First-principles data

With harmonic transition-state theory on r2SCAN+rVV10//rev-vdW-DF2, we obtain for the reaction AlHCl* → AlH* + Cl* on Al/Rh-terminated RhAl(110) (remark: the same calculation in rev-vdW-DF2 missed its lab check on barriers; a bond is so stretched that an adsorbate may be little more than its pieces) a log10 of the forward rate constant in s⁻¹ at 200 °C of 2.4, a log10 of the forward rate constant in s⁻¹ at 300 °C of 4.2 and a log10 of the forward rate constant in s⁻¹ at 400 °C of 5.4.
Calculations on the elementary step CCCH(O)O* + * → HCOO* + C2* on Mo(321) with harmonic transition-state theory on r2SCAN+rVV10//rev-vdW-DF2 (remark: the same calculation in rev-vdW-DF2 missed its lab check on barriers) yield a log10 of the forward rate constant in s⁻¹ at 200 °C of 9.8, a log10 of the forward rate constant in s⁻¹ at 300 °C of 10.5, a log10 of the forward rate constant in s⁻¹ at 400 °C of 10.9 and a log10 of the reverse rate constant in s⁻¹ at 300 °C, per site at unit coverages of 5.8.